{"compound": "neutral Rh atom interacting with a neutral Pb atom in vacuum", "system": "lowest electronic state found, the interaction energy over the bare nuclei's repulsion", "method": "scalar-relativistic r2SCAN", "remark": "not checked against measurements; lacks spin-orbit coupling, which matters here", "screening function (1.8 Å apart)": 0.000214, "screening function (2 Å apart)": 9.57e-06, "screening function (2.2 Å apart)": -8.21e-05, "screening function (2.4 Å apart)": -0.000116}
{"compound": "neutral Br atom interacting with a neutral I atom in vacuum", "system": "lowest electronic state found, the interaction energy over the bare nuclei's repulsion", "method": "scalar-relativistic r2SCAN", "remark": "not checked against measurements", "screening function (1.3 Å apart)": 0.00341, "screening function (1.4 Å apart)": 0.00246, "screening function (1.5 Å apart)": 0.00173, "screening function (1.6 Å apart)": 0.00117, "screening function (1.8 Å apart)": 0.000452, "screening function (2 Å apart)": 6.8e-05}
{"compound": "neutral Nb atom interacting with a neutral I atom in vacuum", "system": "lowest electronic state found, the interaction energy over the bare nuclei's repulsion", "method": "scalar-relativistic r2SCAN", "remark": "not checked against measurements", "screening function (2.4 Å apart)": -0.000228}
{"compound": "neutral Cl atom interacting with a neutral Pt atom in vacuum", "system": "lowest electronic state found, the interaction energy over the bare nuclei's repulsion", "method": "scalar-relativistic r2SCAN", "remark": "not checked against measurements", "screening function (0.3 Å apart)": 0.121, "screening function (0.35 Å apart)": 0.0949, "screening function (0.4 Å apart)": 0.0751, "screening function (0.45 Å apart)": 0.0597, "screening function (0.5 Å apart)": 0.0479, "screening function (0.6 Å apart)": 0.0320}
{"compound": "neutral Cr atom interacting with a neutral Se atom in vacuum", "system": "lowest electronic state found, the interaction energy over the bare nuclei's repulsion", "method": "scalar-relativistic r2SCAN", "remark": "not checked against measurements", "screening function (0.25 Å apart)": 0.184, "screening function (0.3 Å apart)": 0.144, "screening function (0.35 Å apart)": 0.116, "screening function (0.4 Å apart)": 0.0906, "screening function (0.45 Å apart)": 0.0709, "screening function (0.5 Å apart)": 0.0565}
{"compound": "neutral Se atom interacting with a neutral Re atom in vacuum", "system": "lowest electronic state found, the interaction energy over the bare nuclei's repulsion", "method": "scalar-relativistic r2SCAN", "remark": "not checked against measurements", "screening function (0.35 Å apart)": 0.0832, "screening function (0.4 Å apart)": 0.0649, "screening function (0.45 Å apart)": 0.0515, "screening function (0.5 Å apart)": 0.0410, "screening function (0.6 Å apart)": 0.0257, "screening function (0.7 Å apart)": 0.0167}
{"compound": "an isolated pair of neutral Mg and Re atoms", "system": "lowest electronic state found, the interaction energy over the bare nuclei's repulsion", "method": "scalar-relativistic r2SCAN", "remark": "not checked against measurements", "screening function (0.6 Å apart)": 0.0331, "screening function (0.7 Å apart)": 0.0226, "screening function (0.8 Å apart)": 0.0161}
{"compound": "neutral N atom interacting with a neutral Sb atom in vacuum", "system": "lowest electronic state found, the interaction energy over the bare nuclei's repulsion", "method": "scalar-relativistic r2SCAN", "remark": "not checked against measurements", "screening function (0.45 Å apart)": 0.0889, "screening function (0.5 Å apart)": 0.0733, "screening function (0.6 Å apart)": 0.0497, "screening function (0.7 Å apart)": 0.0342, "screening function (0.8 Å apart)": 0.0241, "screening function (0.9 Å apart)": 0.0173}
{"compound": "an isolated pair of neutral Ti and Zn atoms", "system": "lowest electronic state found, the interaction energy over the bare nuclei's repulsion", "method": "scalar-relativistic r2SCAN", "remark": "not checked against measurements; r2SCAN's free Ti atom has a configuration that isn't the lowest in CCSD(T)", "screening function (0.9 Å apart)": 0.0126, "screening function (1 Å apart)": 0.00897, "screening function (1.1 Å apart)": 0.00635, "screening function (1.2 Å apart)": 0.00452, "screening function (1.3 Å apart)": 0.00326, "screening function (1.4 Å apart)": 0.00235}
{"compound": "neutral Cu atom interacting with a neutral Os atom in vacuum", "system": "lowest electronic state found, the interaction energy over the bare nuclei's repulsion", "method": "scalar-relativistic r2SCAN", "remark": "not checked against measurements", "screening function (0.8 Å apart)": 0.0107, "screening function (0.9 Å apart)": 0.00711}
{"compound": "an isolated pair of neutral Ne and Ni atoms", "system": "lowest electronic state found, the interaction energy over the bare nuclei's repulsion", "method": "scalar-relativistic r2SCAN", "remark": "not checked against measurements", "screening function (0.45 Å apart)": 0.0832, "screening function (0.5 Å apart)": 0.0665, "screening function (0.6 Å apart)": 0.0443, "screening function (0.7 Å apart)": 0.0308, "screening function (0.8 Å apart)": 0.0217, "screening function (0.9 Å apart)": 0.0150}
{"compound": "neutral Rb atom interacting with a neutral Y atom in vacuum", "system": "lowest electronic state found, the interaction energy over the bare nuclei's repulsion", "method": "scalar-relativistic r2SCAN", "remark": "not checked against measurements", "screening function (1.3 Å apart)": 0.00419, "screening function (1.4 Å apart)": 0.00316, "screening function (1.5 Å apart)": 0.00240, "screening function (1.6 Å apart)": 0.00183, "screening function (1.8 Å apart)": 0.00105, "screening function (2 Å apart)": 0.000595}